We ran HSE06 on the (10-11) surface of TiRh3 in P63/mmc (9.5 Å film) and found that its mean density of states in a window of roughly ±0.2 eV centred on E_F is 0.569 states/eV per atom.
When the (1 0 0) surface plane of tetragonal CoNi4Pd3 in #139 (5.5 Å thick) is calculated with HISS (remark: doubtful: the cells may be in different spin or electronic states, so their differences needn't come from the stated change), the WF is 4.45 eV.
When the (1 0 0) surface plane of monoclinic Bi4In5Sn2 in #10 (8.3 Å thick) is calculated with HSE06 (remark: doubtful), the WF is 3.87 eV.
We ran MACE-MPA-0 (machine-learned potential) on a neutral zinc-on-silver antisite defect (ZnAg) (site 5 of 5) in tetragonal Ag12SnZn3 in #123 (32-site supercell, all Δμ = 0 relative to the elemental phases) and found that its formation enthalpy is 0.03 eV.
When monoclinic Fe2MnNi2 in #12 is calculated with N12 (remark: doubtful), the magnetization M is 0.58 μB per atom.
We ran HSE06+D3 on an atomically thin sheet of rhombohedral Bi2Po2S in #166 (layer count 2) and found that its m_e* is 0.06 m_0.
When monoclinic NiPt2Ti3 in #11 is calculated with EAM (force field) (remark: doubtful: it relaxed to a cell whose proportions differ from the given one's by over 8%), the atomic volume is 15.4 Å³ per atom.
When magnesium replacing cobalt (MgCo) in cubic Laves phase Co2Nb (site fraction 1/16) is calculated with PBEsol, the mean density of states in a window of roughly ±0.4 eV centred on E_F is 1.448 states/eV per atom.
When phosphorus replacing boron (PB) in orthorhombic B2CoFe4Si in #69 (site fraction 1/8) is calculated with HSE06, the mean density of states in a window of roughly ±0.4 eV centred on E_F is 0.287 states/eV per atom, the spin polarisation of the electronic states near the Fermi level is -35.71 %, the net μ_spin per cell is 45.13 μB and the maximum local spin moment is 2.822 μB.
We ran PBEsol on tetragonal InNb8 in #139 and found that its elastic constant C33 is 253.9 GPa, its elastic constant C44 is 54.07 GPa, its Poisson's ratio from the Hill-averaged bulk and shear moduli is 0.389, its longitudinal sound velocity v_l (polycrystalline) is 5.049 km s⁻¹, its S-wave velocity of the polycrystalline material is 2.151 km s⁻¹ and its elastic Debye temperature θ_D is 276.6 K.
We ran MACE-MPA-0 (machine-learned potential) on the (0 1 0) surface plane of monoclinic Ba3IrO6 in #12 (12.0 Å thick) (remark: not the ground state) and found that its surface formation energy is 0.63 J/m2.
When a neutral Pd vacancy (site 1 of 2) in Pd6CuGa in P4/mmm (32-atom cell) is calculated with PBEsol, the mean density of states in a window of roughly ±0.4 eV centred on E_F is 0.876 states/eV per atom.
We ran PBEsol on the neutral titanium vacancy (VTi) (site 1 of 2) in monoclinic CrN6Ti3Zr2 in #12 (simulation box of 24 atoms) and found that its mean outward displacement of first-shell atoms from the defect site is 0.088 Å and its maximum host-atom displacement is 0.093 Å.
We ran SevenNet-l3i5 (machine-learned potential) on a neutral selenium-on-lead antisite defect (SePb) (site 3 of 4) in orthorhombic Pb4S3Se in #65 (32-site supercell, all Δμ = 0 relative to the elemental phases) and found that its formation enthalpy is 1.91 eV.
We ran r2SCAN on a neutral manganese-on-nickel antisite defect (MnNi) in monoclinic MnNa2NiO4 in #10 (simulation box of 32 atoms) and found that its net μ_spin per cell is 23 μB and its maximum local spin moment is 3.304 μB.
When monoclinic O2Sc5 in #15 is calculated with MS0 (remark: doubtful: it includes the strain energy of another functional's geometry), the ΔH_f is -1.73 eV per atom.
When the (100) surface of Rb2KTcO4 in I-4 (6.3 Å film) is calculated with HSE06, the electron affinity is 1.48 eV.
When the (0 1 0) surface plane of orthorhombic AuCu4 in #71 (5.3 Å thick) is calculated with HSE06, the mean density of states in a window of roughly ±0.2 eV centred on E_F is 0.246 states/eV per atom.
When the (0 1 0) surface plane of orthorhombic BaCo2Ga5 in #71 (10.3 Å thick) is calculated with r2SCAN, the WF is 3.83 eV.
When the (1 1 0) surface plane of tetragonal HfRu4Zr5 in #123 (4.6 Å thick) is calculated with HSE06 (remark: doubtful), the mean density of states in a window of roughly ±0.2 eV centred on E_F is 0.669 states/eV per atom.
When scandium replacing magnesium (ScMg) in trigonal As4Cu2Mg2Sr3 in #164 (site fraction 1/8) is calculated with r2SCAN, the substitution energy E_sub is 0.00 eV.
When monoclinic S3TeW2 in #10 is calculated with rev-vdW-DF2, the bulk modulus B_0 is 55 GPa.
When germanium replacing tin (GeSn) in rhombohedral In2O6SnZn in #146 (site fraction 1/7) is calculated with HSE06, the calculated largest energy gap near the Fermi level is 2.974 eV and the calculated highest occupied to lowest unoccupied eigenvalue gap is 2.974 eV.
We ran HSE06 on the (0 1 0) surface plane of monoclinic BiCa2Pd2 in #15 (8.5 Å thick) (remark: doubtful: it includes the strain energy of another functional's geometry) and found that its surface formation energy is 0.72 J/m2.
We ran HSE06+D3 on an atomically thin sheet of monoclinic AsClSe in #11 (1L) and found that its electron affinity is 4.66 eV.
When chromium replacing manganese (CrMn) in triclinic Cl3KMn in #2 (site fraction 1/6) is calculated with r2SCAN, the mean distance between the dopant and its 4 nearest neighbours is 2.354 Å and the ΔV/V (per-atom volumes) is 7.521 %.
We ran PBEsol on the (1 1 0) surface plane of cubic FeV2W in #225 (6.2 Å thick) (remark: doubtful) and found that its surface formation energy is 3.24 J/m2.
We ran rVV10 on the neutral manganese vacancy (VMn) in monoclinic Cl4Mn in #15 (simulation box of 30 atoms) and found that its net μ_spin per cell is 13 μB and its maximum local spin moment is 2.582 μB.
When cubic PtZn7 in #225 is calculated with WC, the mean density of states in a window of roughly ±0.4 eV centred on E_F is 0.249 states/eV per atom.
We ran HSE06 on rhombohedral As3Ir4S4Sb in #146 and found that its calculated energy gap is 2.30 eV.
When a neutral aluminum-on-silicon antisite defect (AlSi) in trigonal Al6CoSi2 in #157 (27-site supercell, all Δμ = 0 relative to the elemental phases) is calculated with r2SCAN+rVV10 (remark: doubtful: it includes the strain energy of another functional's geometry), the formation enthalpy is 0.40 eV.
When orthorhombic Mg6Sc6TiZr2 in #69 is calculated with PBEsol, the atomic volume is 22.3 Å³ per atom.